Task: estimate the r2SCAN+D3(BJ)-ATM result for BaCaO2 (space group P63/mmc) (remark: without LO-TO splitting).
Answer: highest-frequency Γ mode without LO–TO splitting 503 cm⁻¹

Q: What does LDA+U give for Cu<sub>3</sub>S<sub>3</sub>TeV (space group R3m) (remark: without LO-TO splitting)?
A: The highest-frequency Γ mode without LO–TO splitting is 456 cm⁻¹.

Task: estimate the hybrid DFT (HSE06) result for BaCa2MgO (space group P4/mmm) (remark: without LO-TO splitting).
Answer: highest-frequency Γ mode without LO–TO splitting 238 cm⁻¹

Task: estimate the DFT (r2SCAN) result for wurtzite AlP (space group P63mc) (+1.6% biaxial strain in the (0001) plane) (remark: without LO-TO splitting).
Answer: highest-frequency Γ mode without LO–TO splitting 425 cm⁻¹

Q: What does HSE06+D3(BJ) give for HfSe<sub>2</sub>SnTe<sub>2</sub> (space group C2/m) (remark: without LO-TO splitting)?
A: The highest-frequency Γ mode without LO–TO splitting is 211 cm⁻¹.

Q: What does PET-MAD-S 1.6 (machine-learned potential) give for Be2HgSSe2 (space group Cmc21) (remark: without LO-TO splitting)?
A: The highest-frequency Γ mode without LO–TO splitting is 543 cm⁻¹.

Task: estimate the SevenNet-0 (machine-learned potential) result for cubic antiperovskite GeOSr<sub>3</sub> (space group Pm-3m) (remark: without LO-TO splitting).
Answer: highest-frequency Γ mode without LO–TO splitting 259 cm⁻¹

Task: estimate the rVV10 result for Br<sub>2</sub>CdI<sub>2</sub>Pb (space group C2/m) (+1.12% shear strain between [010] and [001]) (remark: without LO-TO splitting).
Answer: highest-frequency Γ mode without LO–TO splitting 129 cm⁻¹